Computed values

Within harmonic transition-state theory on rev-vdW-DF2, the elementary step Si2H6(ads) → SiH3SiH2(ads) + H(ads) on CsCl-structured RuSi(110) terminated by both Ru and Si, at CO precoverage of 6.2 nm⁻² (simulation cell of 0.97 nm² in the surface plane) (remark: this method missed its lab check on clean surfaces' barriers; the saddle has no imaginary mode on a rigid slab; any barrier to entering the layer is left out) is found to have a log10 of the reactive sticking coefficient at 300 °C, neglecting site blocking by the layer of -0.3. Within harmonic transition-state theory on optB88-vdW//rev-vdW-DF2, scission of surface-bound (CH3)2NNH2 into surface-bound N(CH3)2 and NH2 on Mo(110) predosed with Br to 5.3 atoms/nm² (simulation cell of 1.12 nm² in the surface plane) (remark: the same calculation in rev-vdW-DF2 missed its lab check on clean surfaces' barriers; the layer rearranges into a higher form than its reference, and a lower one may exist; any barrier to entering the layer is left out; may be too fast, as any rise to the separated fragments isn't counted) is found to have a log10 of the reactive sticking coefficient at 300 °C, neglecting site blocking by the layer of 0.0.